Si2Cl6(ads) → SiCl2SiCl3(ads) + Cl(ads) on Si-terminated NbSi2(10-12)
functional: optB88-vdW//rev-vdW-DF2
remark: not checked against measurements
reaction energy with each species adsorbed separately: -1.23 eV

bare Cu(111) surface, reaction Ru(EtCp)2 → C14H17Ru* + H* (by C-H scission; Ru(EtCp)2 = bis(ethylcyclopentadienyl)ruthenium) at a full inhibitor layer of methanethiol (bound by MeSH → CH3S* + ½ H2; 6.1 per nm²), less one molecule per cell,, in-plane cell area 1.48 nm²
functional: optB88-vdW//r²SCAN+rVV10
remark: not checked against measurements; the inhibitors move aside, over an unknown barrier
reaction energy to the adsorbed products, relative to the separated reactants: 0.45 eV

SiClOH(ads) → SiOH(ads) + Cl(ads) on Si-terminated Mo3Si(110)
functional: rev-vdW-DF2
remark: not checked against measurements
reaction energy with each species adsorbed separately: 0.07 eV

glassy SiO_x at x = 1.75 (Si40O70 structural model), reaction Si-Si + HF → Si-F + H-Si of one molecule with one Si-Si bond, lowest obtained in a survey of bonds of the same type
functional: rev-vdW-DF2 on r²SCAN+rVV10 geometries
remark: the same calculation in r2SCAN+rVV10 missed its lab check on reaction energies; the glass is a bond-switching model
reaction energy relative to the gas-phase molecule and the pristine glass (negative = exothermic): -1.62 eV

the reaction Al(CH3)* → Al* + CH3* on Al-terminated RuAl(100)
functional: optB88-vdW//rev-vdW-DF2
remark: this method puts whole depositions too far uphill
reaction energy with each species adsorbed separately: -0.28 eV

splitting of adsorbed CH3C(CH)N into adsorbed CH2C(CH)N and one hydrogen adatom on the silicon-terminated (10-11) plane of hexagonal MoSi2
functional: RPBE//rev-vdW-DF2
remark: not checked against measurements
reaction energy with each species adsorbed separately: 0.33 eV

reaction Ru(C2H5)Cp(CO)2* → Ru(C2H5)(CO)2* + (Cp)* on Ru(0001)
functional: r²SCAN+rVV10//rev-vdW-DF2
remark: this method puts whole depositions too far uphill
reaction energy with each species adsorbed separately: -1.32 eV

reaction AlCpCl2* → AlCpCl* + Cl* on Al-terminated Al3Ti(110)
functional: r²SCAN+rVV10//rev-vdW-DF2
remark: this method puts whole depositions too far uphill
reaction energy with each species adsorbed separately: 0.20 eV

disordered RuO2 layer on Ru(0001), with 3.8 OH per nm² (a model of ruthenium's native oxide), reaction MoCl5 → MoCl4* + Cl* at a full inhibitor layer of (dimethylamino)trimethylsilane (bound by SiMe3(NMe2) + H* → SiC3H9* + C2H7N; 2.5 per nm²), 1.57 nm² cell
functional: r²SCAN+rVV10
remark: not checked against measurements; one patch of a glass that a learned potential made
reaction energy to the adsorbed products, relative to the separated reactants: -0.57 eV

the reaction Al(CH2CHCH2)(C2H5)* → Al(C2H5)* + CH2CHCH2* on Al/Rh-terminated RhAl(110)
functional: optB88-vdW//rev-vdW-DF2
remark: this method puts whole depositions too far uphill; a bond is so stretched that an adsorbate may be little more than its pieces
reaction energy with each species adsorbed separately: -0.36 eV

the reaction BH* → B* + H* on Mo(110) precovered with 23.2 B per nm², 1.12 nm² cell
functional: optB88-vdW//rev-vdW-DF2
remark: not checked against measurements
reaction energy with each species adsorbed separately: -0.40 eV

hydrogenated amorphous SiCN with 39 atomic percent hydrogen (simulated as Si36N22C28H54), reaction Si-H + HBr → Si-Br + H2 of one molecule with one Si-H bond, one site selected as typical, initial bond length 1.47 Å, attacked Si linked to 1 H and 3 N, leaving-group H to 1 Si
functional: PBE0-D3(BJ) on r²SCAN+rVV10 geometries
remark: the same calculation in r2SCAN+rVV10 missed its lab check on reaction energies; the glass is a bond-switching model
net reaction energy (zero at infinitely separated molecule and glass, byproduct evolved as free gas, exothermic negative): -0.50 eV

amorphous HfO2, reaction Hf-O + NH3 → Hf-NH2 + H-O of one molecule with one Hf-O bond, at one 3.55 Å bond picked for a low transition state, with the attacked Hf bonded to 6 O, and the leaving O to 3 Hf at angles of 85°, 95° and 126° to the bond
functional: PBE0-D3(BJ) on r²SCAN+rVV10 geometries
remark: the same calculation in r2SCAN+rVV10 missed its lab check on reaction energies; a learned potential made the glass; other bonds change too; the search is unsure in glasses with a metal; the attacked bond doesn't fully break; counted from a lower form of the glass
reaction energy relative to the gas-phase molecule and the pristine glass (negative = exothermic): 0.29 eV

clean Si(001)-(2×1) surface, ε_xx = ε_yy = −1.5%, reaction P (adatom) + Si (top layer) → P (top layer) + Si (adatom) (an adatom's exchange into the top layer), in-plane supercell area 2.29 nm²
functional: HSE06-D3(BJ)//r²SCAN+rVV10
remark: not checked against measurements; its electronic state is in doubt
reaction energy, E(products) − E(reactants): 0.19 eV

dissociation of adsorbed CH2C(CH)CCH into adsorbed CH2C(C)CCH and adsorbed H on the Ru/Si-terminated (110) surface of CsCl-type RuSi
functional: RPBE//rev-vdW-DF2
remark: not checked against measurements
reaction energy with each species adsorbed separately: 0.70 eV

vitreous Al2O3, reaction Al-O + HBr → Al-Br + H-O of one molecule with one Al-O bond, scission of a representative 1.79 Å bond, with 4 O around the attacked aluminum and 3 Al around the leaving oxygen, whose other bonds lie 125° and 134° from it
functional: PBE0-D3(BJ) on r²SCAN+rVV10 geometries
remark: the same calculation in r2SCAN+rVV10 missed its lab check on reaction energies; a learned potential made the glass; other bonds change too; the search is unsure in glasses with a metal; the molecule falls apart with no barrier
reaction energy relative to the gas-phase molecule and the pristine glass (negative = exothermic): 2.76 eV